{"formula": "Ni3Zr3Sb4", "sg": "I-43d", "case": "(110) face", "xc": "RPBE", "RPBE-calculated carbon adsorption energy ΔE_C* [eV]": 2.18}
{"formula": "Ag13Ni48Ge18", "sg": "P-3", "case": "(0001) face, slab: large", "xc": "RPBE", "RPBE-calculated carbon adsorption energy ΔE_C* [eV]": 4.26, "adsorption energy of CH3 calculated with the RPBE functional [eV]": 1.15, "relative adsorption energy Ead(C) − Ead(CH3) at the RPBE level [eV]": 3.11}